Relaxed structures from a DFT study of interstitial Ge at the 90° Shockley partial in Si (Fd-3m)

They can include metastable forms and reference structures, such as a clean host or a free molecule. Learned potentials proposed many of the starting structures, and made any amorphous part.

The defect in the dipole's cell (GeSi576), relaxed in r2SCAN:
577
Lattice="18.8433 -18.9121 -0.0004 21.0148 18.9121 -0.0003 0 0 15.3992" pbc="T T T"
Si 16.453 -12.996 0.039
Si 23.086 -12.985 0.043
Si 18.669 -12.205 0.036
Si 25.258 -12.146 0.039
Si 11.927 -9.865 0.033
Si 7.473 -6.653 0.047
Si 9.705 -5.79 0.044
Si 35.849 0.415 0.036
Si 30.689 5.842 0.006
Si 32.94 6.641 0.044
Si 26.248 9.06 0
Si 28.487 9.863 0.028
Si 15.175 12.16 0.033
Si 21.76 12.202 0.027
Si 17.358 12.971 0.013
Si 23.973 12.997 0.041
Si 17.272 15.312 0.042
Si 21.014 -16.151 0.09
Si 16.557 -15.352 0.07
Si 9.697 -3.374 0.065
Si 31.864 -2.938 0.077
Si 5.076 -2.748 0.099
Si 38.046 -0.414 0.114
Si 35.366 2.732 0.065
Si 8.645 2.899 0.127
Si 4.345 3.573 0.096
Si 23.882 15.356 0.078
Si 19.443 16.137 0.07
Si 4.754 -0.391 0.249
Si 2.503 0.405 0.171
Si 32.316 -0.694 0.445
Si 9.092 0.62 0.528
Si 11.359 0.629 1.423
Si 34.405 -0.594 1.516
Si 28.893 -0.451 1.735
Si 15.739 -0.399 1.693
Si 24.666 0.401 1.728
Si 19.892 -3.551 1.834
Si 26.461 -3.55 1.843
Si 13.147 -3.479 1.823
Si 15.446 -2.746 1.821
Si 22.128 -2.741 1.831
Si 22.403 -0.39 1.768
Si 17.999 0.391 1.76
Si 18.276 2.741 1.82
Si 24.952 2.749 1.837
Si 11.773 2.912 1.784
Si 20.51 3.548 1.836
Si 27.246 3.49 1.846
Si 13.986 3.598 1.805
Si 14.049 5.938 1.846
Si 15.27 -9.879 1.924
Si 21.948 -9.841 1.92
Si 28.516 -9.795 1.871
Si 17.506 -9.081 1.916
Si 24.145 -9.027 1.913
Si 30.729 -6.781 1.868
Si 17.547 -6.712 1.877
Si 24.172 -6.68 1.878
Si 13.082 -5.861 1.877
Si 19.781 -5.913 1.872
Si 26.379 -5.896 1.863
Si 28.675 -2.805 1.861
Si 20.623 5.907 1.871
Si 27.321 5.869 1.889
Si 16.255 6.702 1.868
Si 22.855 6.699 1.882
Si 9.682 6.801 1.862
Si 16.28 9.046 1.908
Si 22.895 9.062 1.917
Si 11.896 9.815 1.867
Si 25.125 9.849 1.929
Si 18.475 9.856 1.916
Si 17.7 -16.154 1.993
Si 19.896 -15.353 2.008
Si 19.785 -12.997 1.966
Si 15.276 -12.266 1.956
Si 21.983 -12.197 1.962
Si 10.809 -9.034 1.954
Si 10.826 -6.628 1.956
Si 32.916 -6.011 1.976
Si 6.319 -5.884 1.977
Si 32.873 -3.691 2.035
Si 6.25 -3.513 2.013
Si 35.016 -2.819 1.962
Si 8.47 -2.649 2.025
Ge 31.698 2.646 1.969
Si 5.439 2.768 2.032
Si 34.092 3.344 1.983
Si 7.566 3.663 2.039
Si 34.059 5.786 1.974
Si 7.505 5.994 1.969
Si 29.579 6.635 1.951
Si 29.6 9.036 1.953
Si 18.443 12.212 1.954
Si 25.107 12.219 1.962
Si 20.648 12.988 1.957
Si 20.557 15.339 1.99
Si 22.747 16.147 2.01
Si 1.439 -0.403 2.09
Si 39.052 0.404 2.054
Si 31.083 0.294 2.169
Si 5.813 0.422 2.201
Si 8.091 -0.311 2.387
Si 12.374 -0.306 3.417
Si 33.831 0.684 3.363
Si 14.665 0.403 3.593
Si 27.815 0.356 3.637
Si 12.026 -2.649 3.739
Si 19.073 -0.406 3.692
Si 25.597 -0.397 3.708
Si 21.326 0.404 3.702
Si 14.991 2.748 3.722
Si 17.213 3.536 3.748
Si 10.772 3.762 3.735
Si 18.625 -9.861 3.845
Si 25.222 -9.823 3.842
Si 14.159 -9.065 3.844
Si 20.841 -9.062 3.838
Si 27.419 -9.046 3.798
Si 14.193 -6.681 3.805
Si 20.872 -6.703 3.802
Si 27.42 -6.727 3.787
Si 29.639 -6.049 3.786
Si 16.446 -5.912 3.796
Si 23.084 -5.897 3.797
Si 29.648 -3.743 3.776
Si 16.547 -3.547 3.752
Si 23.18 -3.543 3.764
Si 18.808 -2.758 3.755
Si 25.395 -2.751 3.757
Si 28.302 2.683 3.811
Si 21.593 2.756 3.758
Si 23.851 3.548 3.767
Si 17.319 5.893 3.788
Si 23.96 5.91 3.803
Si 10.777 6.068 3.775
Si 12.995 6.748 3.774
Si 19.532 6.698 3.799
Si 26.212 6.682 3.819
Si 12.999 9.07 3.795
Si 19.568 9.057 3.835
Si 15.201 9.832 3.841
Si 21.784 9.847 3.846
Si 21.007 -16.156 3.944
Si 16.543 -15.389 3.905
Si 16.434 -13.022 3.882
Si 23.081 -12.993 3.892
Si 18.654 -12.224 3.883
Si 25.252 -12.157 3.887
Si 11.922 -9.873 3.873
Si 7.475 -6.655 3.896
Si 9.706 -5.792 3.892
Si 9.699 -3.375 3.913
Si 4.339 3.567 3.946
Si 30.679 5.819 3.909
Si 32.931 6.631 3.892
Si 26.249 9.061 3.851
Si 28.488 9.86 3.879
Si 15.175 12.164 3.892
Si 21.758 12.206 3.882
Si 17.338 13.026 3.879
Si 23.972 12.997 3.892
Si 17.251 15.394 3.928
Si 23.88 15.356 3.931
Si 19.454 16.121 3.928
Si 31.774 -2.869 3.962
Si 5.074 -2.748 3.95
Si 38.02 -0.447 3.977
Si 2.491 0.4 4.03
Si 35.311 2.714 4.002
Si 8.647 2.9 3.976
Si 30.625 3.423 3.961
Si 4.748 -0.392 4.102
Si 31.195 -0.612 4.368
Si 35.861 0.415 4.392
Si 9.098 0.622 4.375
Si 11.363 0.63 5.271
Si 28.969 -0.647 5.382
Si 15.74 -0.4 5.544
Si 18 0.389 5.612
Si 24.577 0.418 5.638
Si 11.773 2.912 5.633
Si 28.52 -9.79 5.72
Si 30.738 -6.776 5.72
Si 17.552 -6.701 5.726
Si 24.148 -6.707 5.727
Si 13.083 -5.862 5.725
Si 19.784 -5.909 5.723
Si 26.351 -5.943 5.709
Si 26.397 -3.612 5.684
Si 13.148 -3.479 5.671
Si 19.888 -3.55 5.688
Si 28.603 -2.93 5.675
Si 15.447 -2.746 5.671
Si 22.119 -2.742 5.688
Si 22.348 -0.389 5.653
Si 18.276 2.739 5.67
Si 24.925 2.76 5.706
Si 20.51 3.547 5.687
Si 27.214 3.515 5.731
Si 13.986 3.598 5.654
Si 14.048 5.938 5.694
Si 20.623 5.906 5.72
Si 16.256 6.7 5.718
Si 22.855 6.699 5.733
Si 9.685 6.805 5.712
Si 11.904 9.818 5.721
Si 17.681 -16.165 5.848
Si 13.079 -13.017 5.834
Si 19.776 -13.006 5.814
Si 15.31 -12.224 5.806
Si 21.974 -12.208 5.81
Si 15.288 -9.852 5.772
Si 21.936 -9.855 5.769
Si 17.519 -9.065 5.765
Si 10.81 -9.036 5.801
Si 24.131 -9.048 5.762
Si 10.827 -6.629 5.803
Si 32.916 -5.961 5.81
Si 6.321 -5.886 5.826
Si 27.31 5.886 5.754
Si 7.507 5.996 5.818
Si 29.571 6.648 5.823
Si 16.281 9.043 5.758
Si 29.598 9.045 5.812
Si 22.896 9.061 5.766
Si 25.126 9.849 5.78
Si 18.473 9.859 5.76
Si 18.439 12.216 5.795
Si 25.11 12.218 5.811
Si 20.644 12.993 5.813
Si 19.879 -15.362 5.856
Si 32.858 -3.621 5.879
Si 6.253 -3.514 5.861
Si 34.991 -2.728 5.87
Si 8.473 -2.65 5.873
Si 39.025 0.391 5.924
Si 31.924 2.673 5.855
Si 5.442 2.77 5.88
Si 34.144 3.528 5.887
Si 7.568 3.665 5.888
Si 20.552 15.346 5.86
Si 22.745 16.149 5.864
Si 1.425 -0.404 5.95
Si 5.822 0.424 6.045
Si 34.599 -0.389 6.153
Si 8.098 -0.311 6.232
Si 32.295 0.343 6.174
Si 12.375 -0.306 7.267
Si 28.003 0.31 7.354
Si 14.667 0.404 7.444
Si 25.715 -0.399 7.496
Si 27.419 -9.048 7.649
Si 27.421 -6.73 7.637
Si 29.641 -6.051 7.638
Si 16.448 -5.909 7.647
Si 23.09 -5.892 7.648
Si 29.643 -3.747 7.613
Si 16.545 -3.546 7.605
Si 23.188 -3.536 7.616
Si 18.804 -2.757 7.61
Si 25.407 -2.746 7.601
Si 12.028 -2.649 7.588
Si 19.055 -0.404 7.558
Si 21.298 0.409 7.579
Si 14.989 2.749 7.572
Si 28.371 2.657 7.615
Si 21.583 2.759 7.617
Si 17.212 3.533 7.598
Si 23.839 3.556 7.632
Si 10.772 3.761 7.584
Si 17.319 5.888 7.636
Si 10.777 6.067 7.625
Si 12.995 6.744 7.625
Si 19.531 6.698 7.646
Si 12.999 9.065 7.647
Si 16.451 -12.999 7.736
Si 23.081 -12.993 7.74
Si 18.665 -12.209 7.733
Si 25.253 -12.157 7.736
Si 11.922 -9.85 7.73
Si 18.632 -9.849 7.695
Si 25.222 -9.824 7.691
Si 14.164 -9.057 7.694
Si 20.847 -9.055 7.689
Si 14.195 -6.675 7.656
Si 20.877 -6.696 7.653
Si 7.475 -6.65 7.748
Si 9.707 -5.791 7.741
Si 30.704 5.796 7.745
Si 23.954 5.917 7.661
Si 26.206 6.692 7.679
Si 32.936 6.666 7.75
Si 19.568 9.057 7.678
Si 26.247 9.068 7.706
Si 15.196 9.839 7.682
Si 21.785 9.845 7.694
Si 28.487 9.867 7.734
Si 15.167 12.176 7.726
Si 21.761 12.203 7.729
Si 17.342 13.005 7.728
Si 23.974 12.997 7.739
Si 21.01 -16.154 7.787
Si 16.547 -15.36 7.769
Si 9.701 -3.374 7.762
Si 31.769 -2.867 7.819
Si 5.079 -2.747 7.797
Si 35.348 2.749 7.807
Si 8.647 2.899 7.826
Si 30.708 3.376 7.764
Si 4.342 3.568 7.793
Si 17.247 15.359 7.776
Si 23.886 15.355 7.778
Si 19.427 16.156 7.784
Si 4.763 -0.39 7.944
Si 37.941 -0.402 7.856
Si 2.514 0.405 7.866
Si 35.674 0.4 8.015
Si 31.302 -0.586 8.206
Si 9.098 0.622 8.224
Si 11.363 0.63 9.121
Si 29.059 -0.611 9.19
Si 15.733 -0.399 9.4
Si 24.665 0.404 9.446
Si 26.431 -3.585 9.529
Si 13.147 -3.477 9.523
Si 19.894 -3.545 9.539
Si 28.646 -2.896 9.516
Si 15.446 -2.745 9.524
Si 22.128 -2.738 9.538
Si 22.403 -0.388 9.485
Si 17.991 0.391 9.474
Si 18.269 2.741 9.524
Si 24.957 2.751 9.54
Si 11.773 2.913 9.484
Si 20.5 3.55 9.54
Si 27.258 3.487 9.546
Si 13.985 3.6 9.506
Si 14.047 5.94 9.547
Si 15.292 -9.843 9.624
Si 21.946 -9.844 9.619
Si 28.518 -9.794 9.572
Si 17.523 -9.059 9.616
Si 24.141 -9.036 9.612
Si 30.738 -6.784 9.572
Si 17.556 -6.696 9.578
Si 24.163 -6.693 9.577
Si 13.084 -5.859 9.577
Si 19.789 -5.904 9.574
Si 26.368 -5.923 9.559
Si 20.618 5.908 9.57
Si 27.327 5.868 9.59
Si 16.255 6.699 9.562
Si 22.849 6.703 9.586
Si 9.684 6.802 9.563
Si 16.281 9.041 9.597
Si 22.893 9.064 9.617
Si 11.902 9.813 9.572
Si 18.477 9.848 9.607
Si 25.122 9.856 9.631
Si 18.449 12.202 9.64
Si 17.702 -16.146 9.697
Si 19.897 -15.349 9.704
Si 13.085 -13.013 9.676
Si 19.788 -12.994 9.663
Si 15.316 -12.214 9.657
Si 21.984 -12.198 9.66
Si 10.809 -9.024 9.656
Si 10.826 -6.621 9.657
Si 32.918 -5.979 9.658
Si 6.319 -5.878 9.675
Si 32.86 -3.645 9.722
Si 6.253 -3.509 9.71
Si 34.995 -2.763 9.716
Si 8.474 -2.649 9.723
Si 39.071 0.411 9.738
Si 31.953 2.658 9.717
Si 5.441 2.769 9.729
Si 34.173 3.53 9.709
Si 7.567 3.664 9.738
Si 7.506 5.995 9.668
Si 29.587 6.633 9.657
Si 29.604 9.038 9.655
Si 25.108 12.223 9.661
Si 20.648 12.995 9.655
Si 20.555 15.349 9.692
Si 22.749 16.149 9.705
Si 1.451 -0.401 9.774
Si 34.611 -0.424 9.909
Si 5.824 0.424 9.895
Si 8.099 -0.31 10.083
Si 32.33 0.317 10.072
Si 12.369 -0.306 11.119
Si 28.067 0.32 11.198
Si 25.766 -0.393 11.34
Si 14.658 0.404 11.297
Si 25.428 -2.735 11.447
Si 12.025 -2.649 11.44
Si 19.08 -0.403 11.402
Si 21.338 0.406 11.416
Si 14.988 2.748 11.423
Si 10.771 3.761 11.435
Si 18.64 -9.84 11.546
Si 25.226 -9.82 11.542
Si 14.167 -9.051 11.545
Si 20.854 -9.047 11.54
Si 27.422 -9.042 11.5
Si 14.197 -6.671 11.507
Si 20.886 -6.689 11.503
Si 27.428 -6.722 11.487
Si 29.647 -6.041 11.488
Si 16.451 -5.905 11.498
Si 23.101 -5.883 11.498
Si 29.659 -3.736 11.462
Si 16.549 -3.542 11.455
Si 23.204 -3.527 11.463
Si 18.811 -2.754 11.46
Si 28.391 2.667 11.461
Si 21.591 2.759 11.458
Si 17.208 3.538 11.45
Si 23.848 3.548 11.463
Si 17.316 5.894 11.487
Si 23.958 5.91 11.502
Si 10.775 6.067 11.477
Si 12.992 6.749 11.479
Si 19.53 6.695 11.498
Si 26.21 6.685 11.512
Si 12.996 9.072 11.503
Si 19.57 9.051 11.528
Si 26.248 9.064 11.548
Si 15.202 9.821 11.526
Si 21.784 9.847 11.545
Si 21.012 -16.151 11.638
Si 16.567 -15.344 11.618
Si 16.462 -12.986 11.586
Si 23.084 -12.989 11.592
Si 18.676 -12.199 11.583
Si 25.255 -12.153 11.588
Si 11.927 -9.847 11.579
Si 7.473 -6.647 11.593
Si 9.706 -5.789 11.594
Si 9.699 -3.373 11.615
Si 5.078 -2.746 11.647
Si 35.373 2.765 11.627
Si 30.729 3.389 11.603
Si 4.344 3.57 11.644
Si 30.712 5.805 11.591
Si 32.945 6.67 11.595
Si 28.485 9.872 11.572
Si 15.184 12.149 11.562
Si 21.761 12.206 11.576
Si 17.356 12.985 11.571
Si 23.974 12.999 11.59
Si 17.271 15.334 11.61
Si 23.884 15.357 11.626
Si 19.445 16.15 11.617
Si 31.797 -2.892 11.672
Si 38.031 -0.398 11.66
Si 2.513 0.406 11.71
Si 35.812 0.427 11.668
Si 8.646 2.9 11.677
Si 4.761 -0.39 11.792
Si 31.371 -0.615 12.088
Si 9.093 0.622 12.077
Si 11.358 0.629 12.973
Si 29.121 -0.595 13.053
Si 15.737 -0.399 13.245
Si 22.428 -0.386 13.334
Si 17.997 0.392 13.313
Si 24.702 0.402 13.296
Si 11.771 2.911 13.334
Si 28.52 -9.787 13.424
Si 30.737 -6.755 13.433
Si 17.56 -6.693 13.428
Si 24.17 -6.686 13.428
Si 13.083 -5.859 13.428
Si 19.793 -5.901 13.424
Si 26.377 -5.912 13.41
Si 26.444 -3.573 13.379
Si 13.147 -3.478 13.374
Si 19.903 -3.542 13.388
Si 28.658 -2.87 13.36
Si 15.445 -2.745 13.373
Si 22.141 -2.734 13.386
Si 18.275 2.742 13.371
Si 24.95 2.753 13.379
Si 20.509 3.549 13.387
Si 27.235 3.499 13.372
Si 13.984 3.597 13.356
Si 14.047 5.936 13.396
Si 20.622 5.908 13.42
Si 27.32 5.877 13.431
Si 16.253 6.701 13.417
Si 22.855 6.698 13.431
Si 9.684 6.807 13.414
Si 11.899 9.833 13.429
Si 13.098 -13.009 13.519
Si 19.787 -12.993 13.515
Si 15.324 -12.207 13.506
Si 21.985 -12.195 13.511
Si 15.296 -9.838 13.474
Si 21.948 -9.841 13.47
Si 17.527 -9.055 13.466
Si 10.811 -9.031 13.507
Si 24.144 -9.03 13.463
Si 10.827 -6.625 13.509
Si 32.942 -6.014 13.493
Si 6.319 -5.884 13.525
Si 32.914 -3.697 13.545
Si 35.032 -2.766 13.53
Si 34.192 3.537 13.544
Si 7.507 5.999 13.519
Si 29.573 6.663 13.484
Si 16.28 9.043 13.454
Si 22.895 9.06 13.465
Si 29.597 9.055 13.494
Si 18.48 9.838 13.458
Si 25.125 9.849 13.478
Si 18.454 12.186 13.487
Si 25.108 12.219 13.51
Si 20.649 12.992 13.505
Si 20.555 15.347 13.538
Si 17.703 -16.147 13.55
Si 19.898 -15.349 13.557
Si 6.251 -3.513 13.561
Si 8.471 -2.649 13.574
Si 1.457 -0.4 13.625
Si 34.801 -0.394 13.551
Si 39.081 0.41 13.59
Si 31.974 2.681 13.552
Si 5.441 2.771 13.58
Si 7.568 3.666 13.589
Si 22.749 16.149 13.556
Si 5.816 0.424 13.748
Si 32.576 0.372 13.782
Si 8.092 -0.311 13.935
Si 12.371 -0.306 14.968
Si 28.128 0.336 15.074
Si 14.663 0.404 15.144
Si 19.074 -0.404 15.242
Si 25.805 -0.395 15.199
Si 27.445 -6.695 15.341
Si 29.657 -5.967 15.349
Si 16.448 -5.91 15.347
Si 23.102 -5.882 15.348
Si 29.669 -3.636 15.332
Si 16.548 -3.546 15.303
Si 23.213 -3.525 15.315
Si 18.808 -2.756 15.305
Si 25.442 -2.733 15.303
Si 12.024 -2.649 15.289
Si 21.328 0.406 15.251
Si 14.99 2.749 15.272
Si 28.349 2.692 15.284
Si 21.596 2.758 15.307
Si 17.212 3.537 15.298
Si 23.855 3.547 15.314
Si 10.77 3.76 15.285
Si 17.318 5.894 15.337
Si 10.776 6.065 15.325
Si 12.994 6.744 15.325
Si 12.998 9.064 15.346
Si 18.636 -9.846 15.396
Si 25.233 -9.808 15.392
Si 14.163 -9.06 15.396
Si 20.852 -9.049 15.39
Si 27.431 -9.022 15.351
Si 14.195 -6.677 15.357
Si 20.886 -6.69 15.353
Si 30.635 3.455 15.363
Si 23.96 5.91 15.352
Si 19.532 6.698 15.35
Si 26.212 6.681 15.365
Si 19.568 9.056 15.386
Si 15.199 9.829 15.386
Si 21.785 9.845 15.393
